DFT results

We ran r²SCAN on BaPd4Ge (C2/m) and found that its quadrupole coupling size (Ge) is 21.9 MHz and its highest NQR line (Ge) is 3.42 MHz.

When NaLi2AgS2 (Ibam) is calculated with r²SCAN, the quadrupole coupling size (S) is 11.3 MHz and the highest NQR line (S) is 5.66 MHz.

When BiCuP$_2$Se$_6$ (R$\bar{3}$) is calculated with r2SCAN+rVV10, the quadrupole coupling size (Cu) is 28.3 MHz and the highest NQR line (Cu) is 14.2 MHz.

When Li2SrCaCl6 (R3) is calculated with r2SCAN+rVV10, the quadrupole coupling size (Ca) is 0.796 MHz and the highest NQR line (Ca) is 0.171 MHz.